Calculated properties

Calculations on tetragonal Na$_2$SrSiO$_4$ (I-42m, tetragonal) with MGGAC yield a harmonic mean of the directional hole effective masses of 4.023 m0.
With r²SCAN+rVV10, we obtain for tetragonal AgZn$_2$AlO$_4$ (I-42m, tetragonal) a harmonic mean of the directional hole effective masses of 2.176 m0.
With DFT-r2SCAN, we obtain for Zn2SeTe (P3m1) a harmonic mean of the directional hole effective masses of 0.296 m0.
Calculations on tetragonal HfGeO$_4$ (I4$_1$/amd, tetragonal) with DFT-PBEsol yield a harmonic mean of the directional hole effective masses of 2.311 m0, a G$_{VRH}$ of 91.61 GPa, a modulus of elasticity (Hill average) of 240.9 GPa, a C11 of 384.9 GPa, a C12 of 83.35 GPa and a C13 of 143.9 GPa.
With DFT-PBEsol, we obtain for rhombohedral ordered MgS$_{0.4}$Se$_{0.4}$Te$_{0.2}$ (R3m, rhombohedral) a harmonic mean of the directional hole effective masses of 0.469 m0, a G$_{VRH}$ of 14.78 GPa, a modulus of elasticity (Hill average) of 40.19 GPa, a C11 of 70.02 GPa and a C12 of 40.05 GPa.
Calculations on Sr3AsFBr2 (P4/mmm) with DFT-PBEsol yield a harmonic mean of the directional hole effective masses of 0.369 m0, a G$_{VRH}$ of 21.66 GPa, a modulus of elasticity (Hill average) of 53.62 GPa, a C11 of 86.02 GPa and a C12 of 12.06 GPa.
With DFT-r2SCAN, we obtain for CdPb2HgS3Se (Pm) (remark: doubtful) a harmonic mean of the directional hole effective masses of 0.808 m0.
Calculations on Cs4KH5 (R-3m) with DFT-PBEsol yield a harmonic mean of the directional hole effective masses of 0.654 m0, a G$_{VRH}$ of 7.69 GPa, a modulus of elasticity (Hill average) of 18.60 GPa, a C11 of 19.52 GPa and a C12 of 5.49 GPa.
With DFT-PBEsol, we obtain for CaMgTl2Br5Cl (P1) (remark: doubtful) a harmonic mean of the directional hole effective masses of 1.637 m0.
With DFT (LDA), we obtain for tetragonal MgIn$_2$Te$_4$ (I4/m, tetragonal) a harmonic mean of the directional hole effective masses of 0.458 m0.
With mTASK, we obtain for ZnHfO3 (R3c) (remark: doubtful) a harmonic mean of the directional hole effective masses of 3.125 m0.
Calculations on SrCa2As2 (P-3m1) with r²SCAN+D3(BJ)-ATM yield a harmonic mean of the directional hole effective masses of 0.620 m0.
Calculations on LaYV2O8 (I-4m2) with DFT-PBEsol (remark: doubtful) yield a harmonic mean of the directional hole effective masses of 1.510 m0.
Calculations on tetragonal BVO$_4$ (I4$_1$/amd, tetragonal) with TASK yield a harmonic mean of the directional hole effective masses of 1.838 m0.
Calculations on tetragonal ordered AlP$_{0.75}$As$_{0.25}$ (I-42m, tetragonal) with DFT (LDA) yield a harmonic mean of the directional hole effective masses of 0.317 m0.
Calculations on orthorhombic Pb$_2$ZnO$_3$ (Immm, orthorhombic) with BEEF-vdW yield a harmonic mean of the directional hole effective masses of 0.365 m0.
With DFT-HSE06, we obtain for cubic YGaF$_6$ (Fm-3m, cubic) (remark: doubtful) a harmonic mean of the directional hole effective masses of 3.805 m0.
With DFT-r2SCAN, we obtain for monoclinic Sr$_2$PdTeO$_6$ (C2/m, monoclinic) a harmonic mean of the directional hole effective masses of 2.986 m0.
With PBEsol+D3(BJ)+SOC, we obtain for Ga2AlPAs2 (I-4m2) a harmonic mean of the directional hole effective masses of 0.165 m0.
Calculations on monoclinic ordered BaAl$_{0.5}$In$_{1.5}$Se$_2$Te$_2$ (Pm, monoclinic) with r²SCAN+D3(BJ)-ATM yield a harmonic mean of the directional hole effective masses of 0.762 m0 and an E$_{mix}$ (ref. BaAl$_2$Se$_2$Te$_2$ and BaIn$_2$Se$_2$Te$_2$, both Cccm) of 5.181 meV atom⁻¹.
Calculations on monoclinic RbKCaPbO$_4$ (P2/m, monoclinic) with r²SCAN+rVV10 yield a harmonic mean of the directional hole effective masses of 1.370 m0.
With DFT-r2SCAN, we obtain for hexagonal KIF$_2$ (P6$_3$/mmc, hexagonal) a harmonic mean of the directional hole effective masses of 1.264 m0.
With DFT-r2SCAN, we obtain for tetragonal ordered Ga$_2$SnTe$_{0.5}$S$_{0.5}$ (I-4, tetragonal) (remark: doubtful: the gap is so narrow that the bands may be inverted) a harmonic mean of the directional hole effective masses of 0.064 m0.
Calculations on orthorhombic CsH$_2$I (Pmmn, orthorhombic) with DFT-r2SCAN (remark: doubtful) yield a harmonic mean of the directional hole effective masses of 2.437 m0.
Calculations on monoclinic ordered Ga$_{0.5}$Al$_{0.5}$BP$_2$ (Pm, monoclinic) with DFT (LDA) yield a harmonic mean of the directional hole effective masses of 0.293 m0.
With LAK, we obtain for cubic RbCsO (F-43m, cubic) a harmonic mean of the directional hole effective masses of 2.813 m0 and a median photon energy of the optical transitions of 6.098 eV.
Calculations on trigonal Zr$_2$SnPtS$_8$ (P3m1, trigonal) with r²SCAN+rVV10 yield a harmonic mean of the directional hole effective masses of 1.980 m0.
Calculations on tetragonal Rb$_2$ZnCl$_2$Br$_2$ (I4/mmm, tetragonal) with SCAN+rVV10 (remark: doubtful) yield a harmonic mean of the directional hole effective masses of 1.823 m0.
Calculations on rhombohedral HgGa$_4$P$_4$Se (R3m, rhombohedral) with DFT-r2SCAN yield a harmonic mean of the directional hole effective masses of 0.317 m0.
Calculations on monoclinic Na$_2$Ag$_2$ThS$_4$ (C2/m, monoclinic) with DFT-r2SCAN yield a harmonic mean of the directional hole effective masses of 0.865 m0.
With DFT-PBEsol, we obtain for orthorhombic Y$_2$InTaO$_7$ (Ama2, orthorhombic) (remark: doubtful) a harmonic mean of the directional hole effective masses of 2.065 m0.
With DFT (LDA), we obtain for Cd2Zn3SSe4 (R3m) a harmonic mean of the directional hole effective masses of 0.208 m0.